* BiIrS in P213, As on S's site: r²SCAN with HSE06 band edges number of unpaired electrons per defect of charge 0 1, number of unpaired electrons per defect of charge -1 0.00
* Na2Ta4O11 in R-3c, Ni on Ta's site, site 18e at 0.36 0 0.25: r²SCAN with HSE06 band edges (remark: further charges may be stable) number of unpaired electrons per defect of charge +3 4, number of unpaired electrons per defect of charge +2 1, number of unpaired electrons per defect of charge +1 0.00, number of unpaired electrons per defect of charge -1 0.00, number of unpaired electrons per defect of charge -2 1, number of unpaired electrons per defect of charge -3 2
* Hf2ON2 in I4/mmm, Si on N's site: r²SCAN with HSE06 band edges number of unpaired electrons per defect of charge +3 0.00, number of unpaired electrons per defect of charge +2 1, number of unpaired electrons per defect of charge +1 0.00
* Ag3Sn2Si3P6 in I-43m, S atom occupying a P lattice site (S_P): r²SCAN with HSE06 band edges number of unpaired electrons per defect of charge +1 0.00, number of unpaired electrons per defect of charge 0 1, number of unpaired electrons per defect of charge -1 0.00
* Ca5Si2N6 in C2/m, C atom occupying a N lattice site (C_N), 4i site at (0.36, 0, 0.07): r²SCAN with HSE06 band edges number of unpaired electrons per defect of charge +1 0.00, number of unpaired electrons per defect of charge 0 1, number of unpaired electrons per defect of charge -1 0.00
* CaSc2O4 in Cmcm, Cl atom occupying an O lattice site (Cl_O), Wyckoff position 4c at (0, 0.45, 0.25): r²SCAN with HSE06 band edges (remark: further charges may be stable) number of unpaired electrons per defect of charge +1 0.00, number of unpaired electrons per defect of charge 0 1
* YCo3O6 in C2/m, O interstitial (O_i): r²SCAN with HSE06 band edges (remark: further charges may be stable) number of unpaired electrons per defect of charge 0 0.00, number of unpaired electrons per defect of charge -1 1, number of unpaired electrons per defect of charge -2 0.00
* BaCu2O2 in I41/amd, Cu on Ba's site: r²SCAN with HSE06 band edges number of unpaired electrons per defect of charge 0 1, number of unpaired electrons per defect of charge -1 0.00
* pyrochlore Lu2Sn2O7, Al atom occupying a Sn lattice site (Al_Sn): r²SCAN with HSE06 band edges (remark: further charges may be stable) number of unpaired electrons per defect of charge +2 1, number of unpaired electrons per defect of charge 0 1, number of unpaired electrons per defect of charge -1 0.00
* KNa2BO3 in Pmmn, Si atom occupying a B lattice site (Si_B): r²SCAN with HSE06 band edges number of unpaired electrons per defect of charge +1 0.00, number of unpaired electrons per defect of charge 0 1, number of unpaired electrons per defect of charge -1 0.00
* Sr2ZnO3 in Pnma, N on O's site, site 4c at 0.02 0.25 0.4: r²SCAN with HSE06 band edges number of unpaired electrons per defect of charge +1 2, number of unpaired electrons per defect of charge 0 1, number of unpaired electrons per defect of charge -1 0.00
* AgIn5Se8 in P-42m, Se-on-In antisite defect (Se_In), Wyck. pos. 4m, x/a = 0, y/b = 0.5, z/c = 0.25: r²SCAN+rVV10 with HSE06 band edges number of unpaired electrons per defect of charge +1 0.00, number of unpaired electrons per defect of charge 0 1, number of unpaired electrons per defect of charge -1 0.00
* CaY2S4 in Pnma, S vacancy (V_S), Wyckoff position 4c at (0.03, 0.25, 0.88): r²SCAN with HSE06 band edges (remark: further charges may be stable) number of unpaired electrons per defect of charge +2 0.00, number of unpaired electrons per defect of charge +1 1
* CaAu2O4 in I41/a, C on O's site: r²SCAN with HSE06 band edges number of unpaired electrons per defect of charge +1 1, number of unpaired electrons per defect of charge 0 0.00, number of unpaired electrons per defect of charge -1 1, number of unpaired electrons per defect of charge -2 0.00
* BiGaTeO6 in P312, Pb atom occupying a Bi lattice site (Pb_Bi): r²SCAN with HSE06 band edges number of unpaired electrons per defect of charge +1 0.00, number of unpaired electrons per defect of charge 0 1, number of unpaired electrons per defect of charge -1 0.00
* Mg3N2 in Ia-3, Si atom occupying a N lattice site (Si_N), Wyckoff site 8a, x = 0, y = 0, z = 0: r²SCAN with HSE06 band edges (remark: further charges may be stable) number of unpaired electrons per defect of charge +3 0.00, number of unpaired electrons per defect of charge +1 2, number of unpaired electrons per defect of charge 0 1, number of unpaired electrons per defect of charge -1 0.00
* Mg2CdO3 in P-3m1, interstitial O: r²SCAN with HSE06 band edges number of unpaired electrons per defect of charge +1 1, number of unpaired electrons per defect of charge 0 0.00
* Bi2O3 in P2_1/c, Zr atom occupying a Bi lattice site (Zr_Bi), at (0.07, 0.13, 0.16) on a 4e lattice site: r²SCAN with HSE06 band edges number of unpaired electrons per defect of charge +1 0.00, number of unpaired electrons per defect of charge 0 1, number of unpaired electrons per defect of charge -1 0.00
* TlCuThSe3 in Cmcm, N atom occupying a Se lattice site (N_Se), Wyckoff position 8f (0, 0.37, 0.57): r²SCAN+rVV10 with HSE06 band edges (remark: further charges may be stable) number of unpaired electrons per defect of charge 0 1, number of unpaired electrons per defect of charge -1 0.00
* In6WO12 in R-3, Sn atom occupying an In lattice site (Sn_In): r²SCAN with HSE06 band edges (remark: further charges may be stable) number of unpaired electrons per defect of charge +1 0.00, number of unpaired electrons per defect of charge 0 1
* LiCaYBr6 in P-31c, Ca on Li's site: r²SCAN+rVV10 with HSE06 band edges (remark: further charges may be stable) number of unpaired electrons per defect of charge +1 0.00, number of unpaired electrons per defect of charge 0 1
* NaPr(SeO4)2 in P-1, Cl atom occupying an O lattice site (Cl_O), 2i site at (0.27, 0.8, 0.98): r²SCAN with HSE06 band edges (remark: further charges may be stable) number of unpaired electrons per defect of charge +1 0.00, number of unpaired electrons per defect of charge 0 1, number of unpaired electrons per defect of charge -1 0.00
* Zn3BeTe4 in I-42m, Zn interstitial (Zn_i): r²SCAN+rVV10 with HSE06 band edges (remark: further charges may be stable) number of unpaired electrons per defect of charge +2 0.00, number of unpaired electrons per defect of charge +1 1, number of unpaired electrons per defect of charge 0 0.00, number of unpaired electrons per defect of charge -2 0.00
* BiTeI in P21/m, interstitial Bi: r²SCAN+rVV10 with HSE06 band edges (remark: further charges may be stable; From another starting structure this defect rearranged the whole cell, so a lower form exists, its energies are upper limits, and its levels may be wrong) number of unpaired electrons per defect of charge +3 0.00, number of unpaired electrons per defect of charge +2 1
* ordered Cd0.75Zn0.25Te in P-43m, Te-on-Zn antisite defect (Te_Zn): r²SCAN+rVV10 with HSE06 band edges number of unpaired electrons per defect of charge +2 0.00, number of unpaired electrons per defect of charge +1 1, number of unpaired electrons per defect of charge 0 0.00, number of unpaired electrons per defect of charge -1 1, number of unpaired electrons per defect of charge -2 0.00
* Al7BN8 in Cm, Na atom occupying a B lattice site (Na_B): r²SCAN with HSE06 band edges (remark: further charges may be stable) number of unpaired electrons per defect of charge 0 0.00, number of unpaired electrons per defect of charge -1 1, number of unpaired electrons per defect of charge -2 0.00
* LiSbF6 in R-3, Si atom occupying a Sb lattice site (Si_Sb): r²SCAN with HSE06 band edges number of unpaired electrons per defect of charge +1 0.00, number of unpaired electrons per defect of charge 0 1, number of unpaired electrons per defect of charge -1 0.00
* Ba5Se4S in Immm, N on S's site: r²SCAN+rVV10 with HSE06 band edges number of unpaired electrons per defect of charge +2 1, number of unpaired electrons per defect of charge +1 0.00, number of unpaired electrons per defect of charge 0 1, number of unpaired electrons per defect of charge -1 0.00
* WOF4 in I4, Ta atom occupying a W lattice site (Ta_W): r²SCAN+rVV10 with HSE06 band edges (remark: further charges may be stable) number of unpaired electrons per defect of charge 0 1, number of unpaired electrons per defect of charge -1 0.00
* Y4Al2O9 in P2_1/c, Co atom occupying an Y lattice site (Co_Y), at (0.28, 0.09, 0.81) on a 4e lattice site: r²SCAN with HSE06 band edges number of unpaired electrons per defect of charge +2 2, number of unpaired electrons per defect of charge +1 3, number of unpaired electrons per defect of charge 0 4, number of unpaired electrons per defect of charge -1 3, number of unpaired electrons per defect of charge -2 2, number of unpaired electrons per defect of charge -3 1
* Ba3HfF10 in Cmcm, O atom occupying a F lattice site (O_F), on the 8g position, fractional coordinates 0.16, 0.6, 0.25: r²SCAN with HSE06 band edges number of unpaired electrons per defect of charge +3 0.00, number of unpaired electrons per defect of charge +2 1, number of unpaired electrons per defect of charge +1 0.00, number of unpaired electrons per defect of charge 0 1, number of unpaired electrons per defect of charge -1 0.00
* ordered Ga0.75Al0.25N in Pm, Al vacancy (V_Al): r²SCAN with HSE06 band edges number of unpaired electrons per defect of charge -2 1, number of unpaired electrons per defect of charge -3 0.00